With r2SCAN, we obtain for monoclinic (P21/c) Hf0.5Zr0.5O2 with Eu on 6.25% of the cation sites and compensating vacancies on 1.56% of the O sites (stress-free, one quasi-random Hf15Zr15Eu2O63 cell) (remark: not checked against measurements) a mean optical permittivity of 4.64.

With r2SCAN, we obtain for Ge-doped monoclinic ZrO$_2$ (P21/c) with 3.12% of cation sites substituted (fully relaxed, single Zr$_{31}$GeO$_{64}$ SQS) (remark: not checked against measurements) a mean optical permittivity of 4.83.

With r2SCAN+rVV10, we obtain for Y-doped m-HfO$_2$ (P21/c), 12.5 cat% Y, with 3.12% compensating O vacancies (fully relaxed, single Hf$_{28}$Y$_4$O$_{62}$ SQS) (remark: not checked against measurements) a mean optical permittivity of 4.45.

With r2SCAN+rVV10, we obtain for tetragonal P42/nmc HfO$_2$ (film constrained in plane to the (001) net of the polar phase, biaxially strained by 0%, in its own energetically favored orientation) (remark: not checked against measurements) a mean optical permittivity of 4.75.

With r2SCAN+rVV10, we obtain for cation-anion co-doped m-HfO$_2$ (P21/c), Sc on 12.5% of cation sites, F on 6.25% of anion sites (fully relaxed, single Hf$_{28}$Sc$_4$O$_{60}$F$_4$ SQS) (remark: not checked against measurements) a mean optical permittivity of 4.44.

Calculations on tetragonal P42/nmc Hf$_{0.5}$Zr$_{0.5}$O$_2$ with Ce substituting 6.25% of the cations (Hf$_{15}$Zr$_{15}$Ce$_2$O$_{64}$ SQS supercell, one configuration, matched to the polar phase's (001) plane at -3% biaxial strain, own lowest-energy orientation) with PBEsol (remark: not checked against measurements) yield a mean optical permittivity of 5.55.

With HSE06, we obtain for polar orthorhombic (Pca21) Hf$_{0.5}$Zr$_{0.5}$O$_2$ with Gd on 3.12% of the cation sites and F on 1.56% of the anion sites (fully relaxed, single Zr$_{16}$Hf$_{15}$GdO$_{63}$F SQS) (remark: not checked against measurements) a mean optical permittivity of 4.51.

Calculations on tetragonal (P42/nmc) HfO2 with Ti on 6.25% of the cation sites (clamped to the polar phase's (111) plane at -3% biaxial strain, in its own lowest orientation, one quasi-random Hf30Ti2O64 cell) with r2SCAN (remark: not checked against measurements; the tetragonal cell is distorted, and is tetragonal only on average) yield a mean optical permittivity of 4.66.

Calculations on C-alloyed polar Pca2₁ Hf$_{0.5}$Zr$_{0.5}$O$_2$ with C on 6.25% of cation sites (fully relaxed, single Hf$_{15}$Zr$_{15}$C$_2$O$_{64}$ SQS) with LDA (remark: not checked against measurements) yield a mean optical permittivity of 5.16.

Calculations on Sm-doped m-ZrO$_2$ (P21/c), 12.5 cat% Sm, with 3.12% compensating O vacancies (fully relaxed, single Zr$_{28}$Sm$_4$O$_{62}$ SQS) with r2SCAN (remark: not checked against measurements) yield a mean optical permittivity of 4.72.

With HSE06, we obtain for HfO$_2$ (tetragonal, P42/nmc) with [Zr] = 50% of cation sites and the dopants filling consecutive cation planes normal to the FE-phase a axis one by one (no external stress, supercell composition Hf$_{16}$Zr$_{16}$O$_{64}$) (remark: not checked against measurements) a mean optical permittivity of 4.60.

Calculations on the tetragonal (P42/nmc) phase of Hf$_{0.5}$Zr$_{0.5}$O$_2$ doped with Nd on 12.5% of cation sites, with 3.12% of the O sites vacant for charge compensation (fully relaxed, single Hf$_{14}$Zr$_{14}$Nd$_4$O$_{62}$ SQS) with PBEsol (remark: not checked against measurements; the tetragonal cell is distorted, and is tetragonal only on average) yield a mean optical permittivity of 5.28.

Calculations on monoclinic (P21/c) ZrO2 with Sc on 12.5% of the cation sites and Nb on 12.5% of the cation sites (stress-free, one quasi-random Zr24Sc4Nb4O64 cell) with HSE06 (remark: not checked against measurements) yield a mean optical permittivity of 4.62.

Calculations on polar orthorhombic (Pca21) HfO2 with B on 12.5% of the cation sites and compensating vacancies on 3.12% of the O sites (stress-free, one quasi-random Hf28B4O62 cell) with r2SCAN+rVV10 (remark: not checked against measurements) yield a mean optical permittivity of 4.40.

Calculations on polar orthorhombic (Pca21) HfO2 with Cr on 18.8% of the cation sites and compensating vacancies on 4.69% of the O sites (stress-free, one quasi-random Hf26Cr6O61 cell) with LDA (remark: not checked against measurements) yield a mean optical permittivity of 5.60.

Calculations on tetragonal (P42/nmc) HfO2 with Ce on 12.5% of the cation sites, with the dopants clustered on neighbouring sites (stress-free, Hf28Ce4O64 cell) with r2SCAN+rVV10 (remark: not checked against measurements; the tetragonal cell is distorted, and is tetragonal only on average; the cell is held, and may deform if free) yield a mean optical permittivity of 5.03.

With PBEsol, we obtain for monoclinic (P21/c) ZrO$_2$ with Ce on 6.25% of cation sites, the dopants filling adjacent cation planes in turn, normal to the polar phase's b axis (no external stress, supercell composition Zr$_{30}$Ce$_2$O$_{64}$) (remark: not checked against measurements) a mean optical permittivity of 5.45.

Calculations on polar orthorhombic (Pca21) ZrO$_2$ with Lu on 12.5% of the cation sites and Ta on 12.5% of the cation sites (fully relaxed, single Zr$_{24}$Lu$_4$Ta$_4$O$_{64}$ SQS) with HSE06 (remark: not checked against measurements) yield a mean optical permittivity of 4.66.

Calculations on polar orthorhombic (Pca21) Hf$_{0.5}$Zr$_{0.5}$O$_2$ with Ga on 6.25% of the cation sites and Ta on 6.25% of the cation sites (fully relaxed, single Hf$_{14}$Zr$_{14}$Ga$_2$Ta$_2$O$_{64}$ SQS) with HSE06 (remark: not checked against measurements) yield a mean optical permittivity of 4.56.

With r2SCAN+rVV10, we obtain for tetragonal P42/nmc HfO$_2$ with Sn substituting 6.25% of the cations (Hf$_{30}$Sn$_2$O$_{64}$ SQS supercell, one configuration, matched to the polar phase's (001) plane at -2% biaxial strain, own lowest-energy orientation) (remark: not checked against measurements; the tetragonal cell is distorted, and is tetragonal only on average) a mean optical permittivity of 4.67.

Calculations on Zn-doped m-Hf$_{0.5}$Zr$_{0.5}$O$_2$ (P21/c), 9.38 cat% Zn, with 4.69% compensating O vacancies (fully relaxed, single Zr$_{15}$Hf$_{14}$Zn$_3$O$_{61}$ SQS) with HSE06 (remark: not checked against measurements) yield a mean optical permittivity of 4.26.

With r2SCAN+rVV10, we obtain for t-HfO$_2$ (space group P42/nmc) with 25% Zr placed in adjacent cation planes in turn, the planes perpendicular to b of the polar phase (no external stress, supercell composition Hf$_{24}$Zr$_8$O$_{64}$) (remark: not checked against measurements) a mean optical permittivity of 4.85.

With r2SCAN+rVV10, we obtain for In/Nb co-substituted HfO$_2$ (monoclinic, P21/c) with cation fractions of 12.5% and 12.5%, respectively (fully relaxed, single Hf$_{24}$In$_4$Nb$_4$O$_{64}$ SQS) (remark: not checked against measurements) a mean optical permittivity of 4.79.

With LDA, we obtain for polar orthorhombic (Pca21) ZrO2 with Ti on 9.38% of the cation sites (stress-free, one quasi-random Zr29Ti3O64 cell) (remark: not checked against measurements) a mean optical permittivity of 5.70.